Computed values

DFT-r2SCAN gives a P–B defect pair (PSi–BC) in 3C-carborundum (F$\bar{4}$3m) (3C polytype, charge 0, C3v symmetry, atom: the defect's P, with 3 C and 1 B as neighbours) an ω$_{E}$ (stiffest axis, all other atoms clamped) of 528 cm⁻¹, an Einstein wavenumber along the intermediate principal axis (all other atoms fixed) of 490 cm⁻¹ and a ν̃_E (softest axis, all other atoms fixed) of 490 cm⁻¹. PBEsol at r2SCAN's lattice predicts that an Al interstitial (Al$_{\mathrm{i}}$) in Si (elemental silicon) (charge +2, Td symmetry, atom: the defect's Al, with 10 Si as neighbours) has a highest local vibrational mode (LVM) frequency with only this atom allowed to move (64-site supercell, single-k-point sampling) of 274 cm⁻¹. DFT-r2SCAN gives S on O's site in HfZrO4 (Pc) (polar orthorhombic phase, Hf and Zr in alternate (001) planes, charge -1, at a 3-fold site of O, C1 symmetry, atom: the defect's S, with 2 Zr, 2 Hf and 5 O as neighbours) an ω$_{E}$ (stiffest axis, all other atoms clamped) of 490 cm⁻¹, an Einstein wavenumber along the intermediate principal axis (all other atoms fixed) of 376 cm⁻¹ and a ν̃_E (softest axis, all other atoms fixed) of 224 cm⁻¹. DFT-r2SCAN gives a W–N defect pair (WMo–NS) in 2H-moly disulfide (2H polytype, at the measured lattice, charge -1, Cs symmetry, atom: the defect's N, with 1 W and 2 Mo as neighbours) an ω$_{E}$ (stiffest axis, all other atoms clamped) of 581 cm⁻¹, an Einstein wavenumber along the intermediate principal axis (all other atoms fixed) of 546 cm⁻¹ and a ν̃_E (softest axis, all other atoms fixed) of 533 cm⁻¹. DFT-r2SCAN predicts that a vacancy–N defect pair (VMg–NO) in MgO (magnesium monoxide) (charge +1, Cs symmetry, atom: the defect's N, with 1 O and 1 Mg as neighbours) has an ω$_{E}$ (stiffest axis, all other atoms clamped) of 856 cm⁻¹, an Einstein wavenumber along the intermediate principal axis (all other atoms fixed) of 354 cm⁻¹ and a ν̃_E (softest axis, all other atoms fixed) of 296 cm⁻¹. DFT-r2SCAN gives a Sb–B defect pair (SbGe–BGe) in Ge (germanium) (at the measured lattice, charge 0, C3v symmetry, atom: the defect's B, with 3 Ge and 1 Sb as neighbours) an ω$_{E}$ (stiffest axis, all other atoms clamped) of 531 cm⁻¹, an Einstein wavenumber along the intermediate principal axis (all other atoms fixed) of 531 cm⁻¹ and a ν̃_E (softest axis, all other atoms fixed) of 484 cm⁻¹. DFT-r2SCAN gives a H–Si defect pair (H$_{\mathrm{i}}$–Si$_{\mathrm{Y}}$) in cubic yttrium sesquioxide (Ia$\bar{3}$) (charge +2, C1 symmetry, atom: the defect's Si, with 4 O as neighbours) an ω$_{E}$ (stiffest axis, all other atoms clamped) of 602 cm⁻¹, an Einstein wavenumber along the intermediate principal axis (all other atoms fixed) of 589 cm⁻¹ and a ν̃_E (softest axis, all other atoms fixed) of 558 cm⁻¹. RPBE at r2SCAN's lattice predicts that a Sn–B defect pair (SnC–BC) in C (carbon) (Fd$\bar{3}$m) (charge 0, C3v symmetry, atom: the defect's B, with 3 C and 1 Sn as neighbours) has an ω$_{E}$ (stiffest axis, all other atoms clamped) of 1032 cm⁻¹. DFT-r2SCAN gives a Te–Si defect pair (TeAs–SiAl) in AlAs (aluminium arsenide) (charge 0, C3v symmetry, atom: the defect's Si, with 3 As and 3 Al as neighbours) an ω$_{E}$ (stiffest axis, all other atoms clamped) of 321 cm⁻¹, an Einstein wavenumber along the intermediate principal axis (all other atoms fixed) of 321 cm⁻¹ and a ν̃_E (softest axis, all other atoms fixed) of 233 cm⁻¹. DFT-r2SCAN gives interstitial O (O$_{\mathrm{i}}$) in baddeleyite (zirconium(IV) oxide) (charge -2, C1 symmetry, atom: the defect's O, with 3 Zr and 4 O as neighbours) an ω$_{E}$ (stiffest axis, all other atoms clamped) of 570 cm⁻¹, an Einstein wavenumber along the intermediate principal axis (all other atoms fixed) of 529 cm⁻¹, a ν̃_E (softest axis, all other atoms fixed) of 329 cm⁻¹ and a highest local vibrational mode (LVM) frequency with only this atom allowed to move (72-site supercell, single-k-point sampling) of 550 cm⁻¹. DFT-r2SCAN predicts that a N–Al defect pair (NSe–AlZn) in ZnSe (zinc monoselenide) (charge 0, C3v symmetry, atom: the defect's N, with 1 Al and 3 Zn as neighbours) has an ω$_{E}$ (stiffest axis, all other atoms clamped) of 608 cm⁻¹, an Einstein wavenumber along the intermediate principal axis (all other atoms fixed) of 465 cm⁻¹ and a ν̃_E (softest axis, all other atoms fixed) of 465 cm⁻¹. HSE06 at r2SCAN's lattice predicts that a Si–Mg defect pair (SiAl–MgAl) in AlN (aluminium nitride) (charge 0, C1 symmetry, atom: the defect's Si, with 4 N as neighbours) has an ω$_{E}$ (stiffest axis, all other atoms clamped) of 593 cm⁻¹. HSE06 at r2SCAN's lattice gives B-site C (CB) in c-boron nitride (charge +1, Td symmetry, atom: the defect's C, with 4 N as neighbours) an ω$_{E}$ (stiffest axis, all other atoms clamped) of 981 cm⁻¹. DFT-r2SCAN gives Ga-site Na (NaGa) in beta-gallium sesquioxide (C2/m) (charge -2, at a 6-fold site of Ga, Cs symmetry, atom: the defect's Na, with 6 O as neighbours) an ω$_{E}$ (stiffest axis, all other atoms clamped) of 352 cm⁻¹, an Einstein wavenumber along the intermediate principal axis (all other atoms fixed) of 331 cm⁻¹, a ν̃_E (softest axis, all other atoms fixed) of 263 cm⁻¹ and a highest local vibrational mode (LVM) frequency with only this atom allowed to move (80-site supercell, single-k-point sampling) of 356 cm⁻¹. DFT-r2SCAN gives Al on La's site next to interstitial H in hexagonal La2O3 (P-3m1) (charge +1, C1 but nearly Cs symmetry, atom: the defect's H, with 1 O and 3 La as neighbours) an ω$_{E}$ (stiffest axis, all other atoms clamped) of 3476 cm⁻¹, an Einstein wavenumber along the intermediate principal axis (all other atoms fixed) of 790 cm⁻¹ and a ν̃_E (softest axis, all other atoms fixed) of 614 cm⁻¹. DFT-r2SCAN gives N on Se's site next to O on Se's site in 2H-WSe2 (P63/mmc) (2H polytype, at the measured lattice, charge -1, C3v symmetry, atom: the defect's O, with 3 W and 1 N as neighbours) an ω$_{E}$ (stiffest axis, all other atoms clamped) of 592 cm⁻¹, an Einstein wavenumber along the intermediate principal axis (all other atoms fixed) of 430 cm⁻¹ and a ν̃_E (softest axis, all other atoms fixed) of 428 cm⁻¹. HSE06 at r2SCAN's lattice gives a S–Al defect pair (SO–AlSi) in alpha-quartz silicon(IV) oxide (P3$_{2}$21) (charge +2, C1 symmetry, atom: the defect's Al, with 4 O and 1 Si as neighbours) an ω$_{E}$ (stiffest axis, all other atoms clamped) of 661 cm⁻¹. DFT-r2SCAN gives a N–N defect pair (NO–NO) in o-hafnium(IV) oxide (Pca2$_{1}$) (charge +4, at a 4-fold site of O, C1 symmetry, atom: the other of the defect's two N, with 1 N and 3 Hf as neighbours) an ω$_{E}$ (stiffest axis, all other atoms clamped) of 1576 cm⁻¹, an Einstein wavenumber along the intermediate principal axis (all other atoms fixed) of 398 cm⁻¹ and a ν̃_E (softest axis, all other atoms fixed) of 250 cm⁻¹. DFT-r2SCAN predicts that a Si–F defect pair (SiGe–FO) in rutile germanium(IV) oxide (P4$_{2}$/mnm) (charge +1, C2v symmetry, atom: the defect's Si, with 5 O and 1 F as neighbours) has an ω$_{E}$ (stiffest axis, all other atoms clamped) of 580 cm⁻¹, an Einstein wavenumber along the intermediate principal axis (all other atoms fixed) of 501 cm⁻¹ and a ν̃_E (softest axis, all other atoms fixed) of 496 cm⁻¹. DFT-r2SCAN predicts that a Zr–N defect pair (ZrIn–NO) in bixbyite diindium trioxide (charge 0, C1 symmetry, atom: the defect's N, with 1 Zr and 3 In as neighbours) has an ω$_{E}$ (stiffest axis, all other atoms clamped) of 654 cm⁻¹, an Einstein wavenumber along the intermediate principal axis (all other atoms fixed) of 519 cm⁻¹ and a ν̃_E (softest axis, all other atoms fixed) of 465 cm⁻¹.